Calculated properties

We ran r2SCAN+rVV10 on Pm-3m ScPt(110) on I-42d ZnSnAs2(110) and found that its minimum distance across the interface d_min is 2.53 Å and its interface dipole is -0.71 eV.

When Fm-3m NdS(100) on C2/c Y2SiO5(10-1) is calculated with r2SCAN+rVV10 (remark: this method failed a lab check: work of separation), the work of separation per unit area is 0.89 J/m².

When LaPb3 (111) on a BaMg2As2 (0001) substrate is calculated with r2SCAN+rVV10, the minimum distance across the interface d_min is 3.02 Å and the interface dipole is 0.41 eV.

When a K (110)/ZrN (110) stack is calculated with r2SCAN+rVV10, the interface separation energy is 1.07 J/m², the work of adhesion (lesser of the work of separation and twice the metal surface energy) is 0.26 J/m², the contact angle is 0 deg and the interfacial separation is 2.54 Å.

When the GaIr/amorphous ZrO2 interface is calculated with DFT (r2SCAN) (remark: a learned potential made the glass; this method failed a lab check: effective work function on HfO₂), the effective workfunction Φ_eff is 4.282 eV.

When CaO2 (001) on a LuTaO4 (11-1) substrate is calculated with r2SCAN+rVV10, the work of separation per unit area is 0.96 J/m², the minimum distance across the interface d_min is 2.25 Å and the interface dipole is -1.48 eV.

When P-3m1 Ba5Nb4O15(0001) on P4/nmm AgLaOS(001) is calculated with r2SCAN+rVV10 with HSE06 band edges, the Ev(Ba5Nb4O15) - Ev(AgLaOS) is -2.20 eV and the Ec(Ba5Nb4O15) - Ec(AgLaOS) is -0.50 eV.

We ran r2SCAN+rVV10 on AuSn (10-10) on a Bi2MoO6 (110) substrate and found that its minimum distance across the interface d_min is 2.12 Å and its interface dipole is 0.32 eV.

When HfN (100) on a HfC (100) substrate is calculated with r2SCAN+rVV10, the work of separation per unit area is 4.56 J/m², the minimum distance across the interface d_min is 2.22 Å and the contact potential difference Φ(HfN) − Φ(HfC) is -1.90 eV.

When TiO2 (101) [I41/amd] on an InAs (110) substrate is calculated with r2SCAN+rVV10, the work of separation per unit area is 0.21 J/m², the minimum distance across the interface d_min is 1.85 Å and the interface dipole is 0.41 eV.

When Ga2AsP (112) [zincblende (110)] on top of GdScO3 (100) is calculated with r2SCAN+rVV10 with HSE06 band edges (remark: 4f levels left out), the Ev(Ga2AsP) - Ev(GdScO3) is 2.96 eV and the Ec(Ga2AsP) - Ec(GdScO3) is -1.56 eV.

We ran DFT (r2SCAN) on diamond (110) contacted by Ni2In3 and found that its specific interfacial energy is 4.50 J/m².